Formula	Space group	Case	Method	Remark	Result
Sc3TiIr4	P4/mmm	-	PET-MAD-S 1.6 (machine-learned potential)	-	modulus of rigidity (Hill average) 63.80 GPa; aggregate Young's modulus Y (VRH) 169.7 GPa; elastic modulus C11 251.0 GPa; elastic modulus C12 98.66 GPa; elastic modulus C13 147.1 GPa; elastic modulus C33 211.5 GPa
beta-PbO2	P42/mnm	(001) surface, film thickness 8.5 Å	optPBE-vdW	doubtful: it includes the strain energy of another functional's geometry	specific surface energy 1.25 J/m2
Cu2SiS3	Cmc21	(110) surface, film thickness 5.4 Å	r2SCAN+D4	-	electron affinity (EA) 4.55 eV
IrPtCuAl	F-43m	-	r²SCAN	-	cell length a 5.986 Å